Calculated properties

At the PBE0-D3(BJ)/SMD//B3LYP-D4 level, the silicon nitride wet-etch step in which aqueous H₃O⁺ breaks the Si-N bond of the model cluster Si(NH₂)₂(OH)-NHSiH₃ by acid hydrolysis (no further explicit waters, etchant at 1 mol/L, associative path) (remark: this method missed its lab check; probably overstates the barrier, as another protonated group would leave first; with so few waters the separated reactants lie too high, so the etchant seems too reactive; ωB97M-V's Si-N barriers are far below those from measured etch rates) shows an overall free-energy barrier ΔG‡ (25 °C, largest climb from the reactants or any earlier minimum) of 114.0 kJ mol⁻¹ and a log₁₀(k_TST/s⁻¹) per bond (25 °C, [etchant] = 1 M) of -7.2.